Calculated properties

We ran r²SCAN on a regular Al-O bond near the interface of Al2O3 on GaN(0001) (1.6 Å into the amorphous Al2O3 from interface 1, the Ga face, (0001), of GaN against Al2O3, total charge 0, reaction: among the atoms of Al-O + H2, a step that breaks Ga-O, O-Al and H-H and forms Ga-H and O-H) (remark: one path at one site in one model; a more direct path may be much lower; not checked against measurements) and found that its forward activation energy is 0.87 eV and its activation energy for the reverse reaction, E_a,r is 0.37 eV.
We ran harmonic transition-state theory on optB88-vdW//rev-vdW-DF2 on NH₂N(a) → NH₂(a) + N(a) on the Ir(211) facet (remark: the same calculation in rev-vdW-DF2 missed its lab check on barriers) and found that its log10 k_fwd (s⁻¹) at 200 °C is 6.7, its log10 k_fwd (s⁻¹) at 300 °C is 7.7, its log10 k_fwd (s⁻¹) at 400 °C is 8.4 and its log10 of the site-normalized backward rate constant in s⁻¹ at unit coverages, 300 °C is -5.9.
We ran rev-vdW-DF2//r²SCAN+rVV10 on the reaction N-SiH3* + NH3 + NH3 → N-SiH2(NH2)* + H2 + NH3 (co-reactant's ligand exchange; following N-H* + SiH3(NiPr2) → N-SiH3* + HNiPr2; the grafted Si is bonded to one NH of the surface) on β-Si3N4(0001) with 6.0 NH2 and 6.0 NH per nm² (1.50 nm² cell) (remark: not checked against measurements) and found that its coadsorption energy of the two molecules prior to reaction (negative when bound) is -0.66 eV, its reaction energy after desorption of the gaseous product, relative to the separated reactants is -0.47 eV, its energy change from separated reactants to products still adsorbed on the surface is -0.86 eV and its total desorption energy of the two gaseous products is 0.39 eV.
We ran PBE0-D3(BJ) on the gas-phase reaction [B(NH2)3]2 → 2 B(NH2)3 (remark: not checked against measurements; the dimer is a loose pair) and found that its heat of dissociation at 298 K is 16.9 kJ/mol and its reaction entropy at 298 K and 1 bar is 153 J/(mol K).
When the reaction AlH(hfac)* → Al(hfac)* + H* on Al-terminated θ-CuAl2(001) (hfac: hexafluoroacetylacetonate) is calculated with harmonic transition-state theory on optB88-vdW//rev-vdW-DF2 (remark: the same calculation in rev-vdW-DF2 missed its lab check on barriers; the saddle has no imaginary mode on a rigid slab), the log10 k_fwd (s⁻¹) at 200 °C is 2.3, the log10 k_fwd (s⁻¹) at 300 °C is 4.2, the log10 k_fwd (s⁻¹) at 400 °C is 5.5 and the log10 of the site-normalized backward rate constant in s⁻¹ at unit coverages, 300 °C is 10.3.
We ran r²SCAN on a Ga atom (bonded to 5 O at 1.88 to 2.09 Å) (the higher in coupling of 2 such) in a-In-Ga-O (cation ratio In:Ga = 1:1) (defect-free, melt-quenched sample 1) (remark: such values missed their lab check; a learned potential made the glass) and found that its C_Q(⁷¹Ga) is -7.9 MHz and its η (EFG) is 0.54.
When benzaldehyde adsorbed on dried amorphous SiO2, with strained, exposed Si and 1.4 free OH per nm² (molecularly adsorbed at 0.69 per nm²) is calculated with r²SCAN+rVV10 (remark: one small patch, and a learned potential made the glass; the surface is metastable, as it has a lower form; at best metastable, as a reacted form is lower in r2SCAN+rVV10), the closest bonding distance of adsorbate O to surface Si is 1.83 Å, the largest Δd(C-O) on adsorption is 0.050 Å, the largest C-C bond length change upon adsorption is -0.047 Å and the largest Δd(C-H) on adsorption is -0.020 Å.
We ran LC-ωPBE-D3(BJ)/SMD//B3LYP-D4 on the aqueous cleavage of the Y-O bond of YF2(H2O)-OY(OH)2(H2O) (a cluster model of Y2O3) by HF (3 further explicit waters, etchant at 1 mol/L, an alternative to the lowest path found, a path on which the metal first binds the new group) (remark: this method missed its lab check; the metal has fewer neighbors than in many solids, so may react far more easily than its film; the metal may hold too few waters; ωB97M-V's barriers on metals are below measured ones; forms with a further bridge, which can be much lower, were left out) and found that its largest free energy barrier at 25 °C measured from the reactants or any preceding minimum is 45.7 kJ/mol.
When the addition OsO₄(g) + HCHO(g) → OsO₂(HCOO)(OH)(g) is calculated with CCSD(T)//ωB97X-D3(BJ) (remark: not checked against measurements; its basis overbinds saddles with such heavy atoms, so the barrier is probably too low), the H(TS) − H(separated reactants) at 298 K on the singlet (S = 0) surface is 102.0 kJ/mol.
We ran RPBE//r²SCAN+rVV10 on the etch step *WI2 + *I → WI3(g) (the W is an adatom, and takes I from the terrace) on W(110) with 0.9 I per nm² on its terrace (1.13 nm² cell) (remark: not checked against measurements; other bonds change too) and found that its activation energy is 0.68 eV and its transition-state energy relative to the adsorbed products is 0.64 eV.
We ran r²SCAN with a full core hole on an O atom (of a hydroxyl; neighbours Zn at 2.12 Å (which has 4 O), In at 2.17 Å (5 O), In at 2.21 Å (6 O); H at 0.986 Å; 0.99 Å from the defect) at interstitial H (charge +1; as a hydroxyl; nearest metals In at 2.5 Å, Zn at 2.6 Å, In at 2.6 Å, Zn at 2.7 Å and Ga at 2.9 Å) in low-density amorphous InGaZnO₄ (5.53 g/cm³) (smeared by 1 eV, energy axis anchored to the peak position measured for ZnO) (remark: such values missed their lab check; a learned potential made the glass; includes a lasting rearrangement of the glass) and found that its O K-edge absorption threshold (taken at a cross-section of 0.25 Mb) is 533.35 eV, its E_centroid (O K-edge XAS, 528–548 eV) is 539.33 eV and its energy position E_max of the only O K-edge XAS maximum is 538.3 eV.
When an In atom (bonded to 5 O at 2.05 to 2.22 Å) in amorphous In-Ga-Zn oxide (In:Ga:Zn = 5:1:6) (defect-free, quenched sample 2) is calculated with r²SCAN (remark: such values missed their lab check, which had only other elements; a learned potential made the glass), the ¹¹⁵In NQCC (C_Q) is 126 MHz and the η (EFG) is 0.76.
When Mo(110), with half a layer of O in threefold hollows (2×1), after adsorbing 14.3 Cl per nm² (1.12 nm² cell) is calculated with r²SCAN+rVV10 (remark: a rebuilt layer, which a real surface needn't reach), the mean Bader charge on the unmodified surface, lifted Mo bonded to 3 added Cl is 0.62 e, the mean Bader charge after the modification, lifted surface Mo bonded to 3 Cl of the added atoms is 1.84 e, the mean intact Mo–O back-bond length prior to modification for a raised surface Mo atom that binds 3 added Cl is 2.038 Å and the mean intact Mo–O back-bond length after modification for a raised surface Mo atom bound to 3 added Cl is 1.780 Å.
We ran B3LYP-D4/C-PCM on the aqueous SiCl(OH)₂-Cl + H2O reaction (Si–Cl cleavage assisted by HF) (explicit solvation by 3 further H2O, 1 mol dm⁻³ etchant, by an associative mechanism) (remark: this method missed its lab check) and found that its rise in G at 25 °C evaluated between the same two points as the ωB97M-V barrier is 53.1 kJ/mol.
When t-Hf₀.₅Zr₀.₅O₂:Sr (P42/nmc) with 3.12% Sr on the cation sublattice and 1.56% charge-compensating V_O on the O sublattice (on a (001) polar-phase template at -3% epitaxial strain, in its own energetically favored orientation, one Zr₁₆Hf₁₅SrO₆₃ quasirandom configuration) is calculated with r²SCAN+rVV10, the mean Born effective charge on Sr atoms is 2.65 e, the mean Born effective charge on Hf atoms is 5.27 e, the mean Born effective charge on Zr atoms is 5.40 e and the mean Born effective charge on O atoms is -2.67 e.
We ran scalar-relativistic r²SCAN on a free pair of neutral bromine and molybdenum atoms (lowest state found, E(AB) − E(A) − E(B)) (remark: not checked against measurements) and found that its interaction energy ΔE_int at 2.2 Å is -2.928 eV.
When the surface reaction CH₂C(C)C(CH₂)O_ads → CH₂CO_ads + CH₂CC_ads over Ru(10-11) is calculated with rev-vdW-DF2 (remark: not checked against measurements), the energy of reaction with all species adsorbed separately is -0.21 eV.
We ran scalar-relativistic PBE0 on a free pair of neutral osmium and bismuth atoms (lowest-lying state found, central collision (b = 0), energy in the centre-of-mass frame) (remark: not checked against measurements; lacks spin-orbit coupling, which matters here) and found that its r_min at 1 eV is 2.022 Å, its r_min at 3 eV is 1.942 Å, its r_min at 10 eV is 1.788 Å, its r_min at 30 eV is 1.583 Å and its r_min at 100 eV is 1.306 Å.
We ran ωB97M-V without VV10//ωB97X-D3(BJ) on gaseous SiBrI3 (name: bromotriiodosilane) (remark: not checked against measurements) and found that its mean static electronic polarisability is 22.3 Å³.
We ran r²SCAN-D4/SMD//B3LYP-D4 on the aqueous cleavage of the Ge-Si bond of Ge(SiH3)(OH)2-SiH3 (a cluster model of SiGe) by HF2⁻ (1 further explicit water, etchant at 1 mol/L, associative path) (remark: this method missed its lab check; with so few waters the separated reactants lie too high, so the etchant seems too reactive) and found that its ΔG of the reactant complex vs. separated reactants (25 °C) is 6.2 kJ/mol, its Gibbs free energy of the first transition state (Ge-F bond formation) relative to the separated reactants at 25 °C is 45.5 kJ/mol, its Gibbs free energy of the first intermediate (adduct) relative to the separated reactants at 25 °C is 29.4 kJ/mol, its G(INT2) − G(separated reactants) at 25 °C (bond broken, new group on the center) is 111.5 kJ/mol, its ΔG(TS3, 3 H transfers) vs. separated reactants at 25 °C is 109.8 kJ/mol and its G(product complex) − G(separated reactants) at 25 °C is -32.3 kJ/mol.
We ran LAK on AlPdLu (space group P-62m) (remark: not checked against measurements; the lattice has imaginary phonons at 295 K in one or more functionals) and found that its ballistic conductance per unit area across the (0001) plane is 0.748 ×10¹⁵ S/m², its ballistic conductance per unit area across the (10-10) plane is 0.453 ×10¹⁵ S/m², its ballistic conductance per unit area across the (11-20) plane is 0.460 ×10¹⁵ S/m², its ballistic conductance per unit area across the (10-11) plane is 0.749 ×10¹⁵ S/m² and its mean ballistic G/A, averaged over all planes is 0.620 ×10¹⁵ S/m².
When vacant O site near the boundary between non-crystalline HfO₂ and non-crystalline In₃GaZn₂O₈ (2.0 Å into the amorphous In3GaZn2O8 from interface 2, total charge +2, reaction: H in the O vacancy + H on a nearby anion → the vacancy + H2) is calculated with r²SCAN (remark: one path at one site in one model; not checked against measurements), the forward activation energy is 1.30 eV, the activation energy for the reverse reaction, E_a,r is 0.10 eV and the energy change of the reaction (products minus reactants) is 1.20 eV.
When the CH₃CHF + F channel of gas-phase CH₃CHF₂ dissociation (parent molecule: 1,1-difluoroethane) is calculated with CCSD(T)//ωB97X-D3(BJ) (remark: not checked against measurements), the ΔE_diss(0 K) is 5.17 eV.
We ran detailed balance with unit sticking on optB88-vdW//rev-vdW-DF2 on Al(C₂H₅)₂Br on the Al/Sc-terminated (111) surface of Al₃Sc (remark: the same calculation in rev-vdW-DF2 missed its lab check on binding energies; some starts fell apart, so it may be short-lived) and found that its log₁₀ of the desorption rate coefficient in s⁻¹ at 200 °C is -1.4, its log₁₀ of the desorption rate coefficient in s⁻¹ at 300 °C is 1.9 and its log₁₀ of the desorption rate coefficient in s⁻¹ at 400 °C is 4.1.
When the reaction CH3NH* → CH3N* + H* on Al/Ir-terminated IrAl(110) is calculated with rev-vdW-DF2 (remark: not checked against measurements), the energy of reaction with all species adsorbed separately is -0.32 eV.
When the etch step (*Si)2(*SiF)GeF + HF(g) → (*Si)2GeF2 + *SiHF (HF breaking the Ge-Si dimer bond) on Si0.5Ge0.5(100)-(2×1), with one F on each dimer atom (at a site where one Ge atom starts bonded to F at 1.74, Si at 2.40, Si at 2.41, Si at 2.46 Å, 1.22 nm² cell) is calculated with transition-state theory on r²SCAN+rVV10 (remark: this method missed its lab check on barriers; one random arrangement of the alloy), the common logarithm of the reaction frequency per free site in s⁻¹ at 25 °C, gas supplied at 1 Torr is -15.4, the common logarithm of the reaction frequency per free site in s⁻¹ at 250 °C, gas supplied at 1 Torr is -7.4, the common logarithm of the reaction frequency per free site in s⁻¹ at 600 °C, gas supplied at 1 Torr is -3.1, the common logarithm of the elementary-step rate constant in s⁻¹ at 25 °C, referenced to the adsorbed state is -12.4, the common logarithm of the elementary-step rate constant in s⁻¹ at 250 °C, referenced to the adsorbed state is -1.5 and the common logarithm of the elementary-step rate constant in s⁻¹ at 600 °C, referenced to the adsorbed state is 4.3.
When the reaction Hf(NMe2)4 → HfC8H24N4(H)* (in which the surface's O-H bond parts, with what it took from the surface in brackets; Hf(NMe2)4 = tetrakis(dimethylamido)hafnium) at a full inhibitor layer of hexamethyldisilazane (bound by SiMe3(NHSiMe3) + H* → SiC3H9* + SiC3H11N; 2.5 per nm²), less one molecule per cell, on amorphous HfO2 with 6.7 OH per nm² (1.19 nm² cell, gas at 10 Pa) is calculated with transition-state theory on ωB97M-V//r²SCAN+rVV10 (remark: not checked against measurements; one patch of a glass that a learned potential made; with estimated vibrations), the common logarithm of the forward reaction rate coefficient (per second, from the adsorbed state) at 250 °C is 7.8.
When the gas-phase dissociative ionization e⁻ + RhCp(CO)(N2) → RhCp(CO)⁺ + N2 + 2 e⁻ is calculated with B2GP-PLYP-D3(BJ)//ωB97X-D3(BJ) (remark: not checked against measurements), the E_th (thermochemical, 0 K) is 8.10 eV.
We ran PBE0-D3(BJ)//ωB97X-D3(BJ) on the gas-phase dissociative electron attachment e⁻ + TeMeBr → TeMe⁻ + Br (remark: not checked against measurements) and found that its E_th (thermochemical, 0 K) is 0.60 eV.
When the surface reaction CH₃CN(ads) + O(ads) → CH₂CN(ads) + OH(ads) on Ni(111) is calculated with rev-vdW-DF2 (remark: not checked against measurements), the energy of reaction with all species adsorbed separately is 0.58 eV.
When the gas-phase dissociative electron attachment e⁻ + SiEtCl → SiCl + C2H5⁻ is calculated with r²SCAN-D4//ωB97X-D3(BJ) (remark: not checked against measurements), the E_th (thermochemical, 0 K) is 3.12 eV.
We ran PBE0-D3(BJ) on gaseous ScBr3 and found that its interatomic distance between the central scandium atom and the bromine atom of the ligand is 2.417 Å, its IAO partial charge of the central Sc atom is 1.23 e and its atoms-in-molecules (AIM) charge of the central Sc atom is 1.93 e.